Crystal & Symmetry & Case & Theory & Remark & Result & measured \\
\hline
MnNi3 & P4/mmm & -0.8% uniaxial strain along [001] & MEAM (force field) & - & E(ε) − E(0) 0.287 meV atom⁻¹; uniaxial tensile stress (negative in compression) -1.009 GPa & - \\
cubic tantalum(III) nitride & - & - & PBEsol & - & mean density of states in a window of roughly ±0.2 eV centred on E$_F$ 0.406 states/eV per atom; avg. Fermi velocity v$_F$ 9.734 10⁵ m/s & - \\
NbWMoC$_3$ & P3m1 & - & PBEsol & - & mean density of states in a window of roughly ±0.4 eV centred on E$_F$ 0.366 states/eV per atom & - \\
iron dichloride & P4$_2$/mnm & (001) biaxial strain, ε = -2.4% & LAK & not the ground state & mean density of states in a window of roughly ±0.2 eV centred on E$_F$ 1.212 states/eV per atom; degree of spin polarisation around E$_F$ -100 %; largest local magnetic moment (spin contribution) 3.657 μ_B & unstrained FeCl2 (R-3m): ordered moment 4.2 μB (for Fe, 4.2 K) \\